Q: What does DFT (r2SCAN) give for hexagonal Fe5 Si3 Zr1 (P6₃/m) (remark: the magnetic order is undecided)?
A: The magnetization M is 0.28 μ_B/atom.

Q: What does hybrid DFT (HSE06) give for monoclinic LiYO₂?
A: The magnetization M is 0.00 μ_B/atom.

Q: What does r2SCAN+rVV10 give for monoclinic Ba1 Bi2 Mo4 O16 (C2/c)?
A: The magnetization M is 0.00 μ_B/atom.

Q: What does DFT (r2SCAN) give for hexagonal K1 Mg1 P1 (P6₃/mmc)?
A: The magnetization M is 0.00 μ_B/atom.

Task: estimate the DFT (r2SCAN) result for Ta3Co3C (Fd-3m).
Answer: magnetization M 0.61 μ_B/atom

Q: What does DFT (r2SCAN) give for rhombohedral B3 Ba3 Ga1 O9 (R3̄)?
A: The magnetization M is 0.00 μ_B/atom.

Q: What does DFT (r2SCAN) give for cubic Mn1 Ti3 (Fm3̄m)?
A: The magnetization M is 0.32 μ_B/atom.

Q: What does hybrid DFT (HSE06) give for iron orthosilicate spinel?
A: The magnetization M is 0.00 μ_B/atom.

Task: estimate the DFT (r2SCAN) result for tetragonal La1 O1 Sb1 Zn1 (P4/nmm).
Answer: magnetization M 0.00 μ_B/atom

Q: What does r2SCAN+rVV10 give for orthorhombic Ag1 Ba1 La1 S3 (Pnma)?
A: The magnetization M is 0.00 μ_B/atom.

Q: What does DFT (r2SCAN) give for orthorhombic Mn1 Si1 Zr1 (Pnma)?
A: The magnetization M is 0.70 μ_B/atom.

Q: What does r2SCAN+rVV10 give for monoclinic Cd2 Se3 Te1 Zn2 (C2)?
A: The magnetization M is 0.00 μ_B/atom.

Q: What does DFT (r2SCAN) give for orthorhombic Ca3 Ge3 Zn2 (Cmcm)?
A: The magnetization M is 0.00 μ_B/atom.

Q: What does r2SCAN+rVV10 give for tetragonal Mg4 Se1 Te3 (P4̄m2)?
A: The magnetization M is 0.00 μ_B/atom.

Q: What does r2SCAN+rVV10 give for orthorhombic Ge1 Mg2 N4 Si1 (Pmn2₁)?
A: The magnetization M is 0.00 μ_B/atom.

Task: estimate the HSEsol result for tetragonal Mg5 Se4 Te1 (I4̄m2).
Answer: magnetization M 0.00 μ_B/atom

Task: estimate the DFT (r2SCAN) result for tetragonal Ag1 Cu1 Ge1 Te4 Zn1 (I4̄).
Answer: magnetization M 0.00 μ_B/atom

Task: estimate the r2SCAN+U result for cubic Cu6 Fe1 O8 (Fm3̄m) (remark: the magnetic order is undecided).
Answer: magnetization M 0.27 μ_B/atom

Q: What does vdW-DF3-opt2 give for tetragonal Bi2 O1 Se2 (P4/nmm)?
A: The magnetization M is 0.00 μ_B/atom.

Q: What does DFT (r2SCAN) give for rutile niobium dioxide (P4₂/mnm)?
A: The magnetization M is 0.00 μ_B/atom.

Task: estimate the r2SCAN+U result for β-manganese pyrovanadate (C2/m).
Answer: magnetization M 0.91 μ_B/atom

Q: What does DFT (r2SCAN) give for monoclinic Ga1 O3 Sc1 (C2/m)?
A: The magnetization M is 0.00 μ_B/atom.

Task: estimate the r2SCAN+rVV10 result for orthorhombic Au1 Ni1 Sn1 (Pnma).
Answer: magnetization M 0.00 μ_B/atom

Task: estimate the DFT (r2SCAN) result for Ti3CSb (Cmcm).
Answer: magnetization M 0.00 μ_B/atom